formula & case & method & remark & result \\
\hline
bare w-ZnO(10-10) & Al atom (in C2H6Al; bonded to 2 C, and to 2 O of the surface) of the adsorbed product of the step AlMe3 → AlMe2* + Me*, coverage 0.75 per nm² & HSE06 ΔSCF on r²SCAN+rVV10 geometries & not checked against measurements; the product may have lower forms & ΔBE(Al 2p3/2) vs. Al bonded to 3 C in AlMe3(g) -0.78 eV \\
β-gallium(III) oxide & Zn-for-Ga substitution adjacent to a vacancy on the O sublattice, charge 0, spin 1/2, on the O site with 3 Ga at a mean 1.91 Å and the Ga site with 6 O at a mean 2.00 Å, about C1 symmetry, nucleus: O with 3 Ga at 1.84 to 1.95 Å, 1.85 Å from the atom with the most spin & HSE06 hybrid DFT & this charge is never the stable one & smallest-magnitude principal value of the ¹⁷O hyperfine tensor -40.7 MHz; principal component of A(¹⁷O) with the second-largest magnitude -41.4 MHz; ¹⁷O principal hyperfine coupling constant (largest in magnitude) -72.3 MHz; A$_{iso}$^core(¹⁷O) 7.68 MHz \\
BaZrO$_3$ (perovskite, 8 f.u.) with In-for-Zr substitution (×2) and O vacancy (×1) & lowest arrangement found, stress-free, space group Pmm2, pseudocubic axes a ≤ b ≤ c & r²SCAN+rVV10 & not checked against measurements; its symmetry isn't settled; includes local shifts around the defects & average polar shift of Zr in the a direction 0.010 Å; average polar shift of Zr in the b direction 0.000 Å; average polar displacement of Zr along c 0.000 Å \\
substitutional Mo at the Ti site 3.8 Å below the Si/Ti-terminated Ti$_5$Si$_3$(0001) surface & - & r²SCAN+rVV10 on rescaled rev-vdW-DF2 geometries & the same calculation in rev-vdW-DF2 missed its lab check on pure metals; the slab may have a lower magnetic state & Mo-for-Ti substitution energy vs. solid molybdenum and titanium 0.23 eV \\